Simulation summary

PBEsol run on Ca5Bi3 (P63/mcm), substitutional Cd impurity at the Bi site, on 1 of 12 sublattice sites finished: ΔE_sub = 1.9 eV
BEEF-vdW run on Na3MoCl6 (P-31c), V substituting for Mo, 1 in 4 finished: ΔE_sub = -1.3 eV
r2SCAN run on Sr2Mg3Ag2 (C2/m), substitutional Au impurity at the Mg site (next to 4 Ag and 2 Mg), on 1 of 12 sublattice sites finished: ΔE_sub = -0.8 eV
r2SCAN run on In4GaP3Sb2 (F222), substitutional Se impurity at the Sb site, on 1 of 6 sublattice sites finished: ΔE_sub = -0.4 eV
LDA run on MgCd5Se2Te4 (P3m1), substitutional Sb impurity at the Te site (site 3 of 4), on 1 of 12 sublattice sites (remark: doubtful: it includes the strain energy of another functional's geometry) finished: ΔE_sub = 2.1 eV
r2SCAN run on RuAl6 (Cmcm), Sb substituting for Al (site 3 of 3), 1 in 24 finished: ΔE_sub = 1.7 eV
HSE06 run on Nb3S4 (P63/m), substitutional vanadium impurity at the Nb site, on 1 of 12 sublattice sites finished: ΔE_sub = 0.4 eV
OFR2 run on LaCoIn5 (P4/mmm), substitutional Zr impurity at the La site, on 1 of 4 sublattice sites (remark: doubtful: it includes the strain energy of another functional's geometry) finished: ΔE_sub = 1.2 eV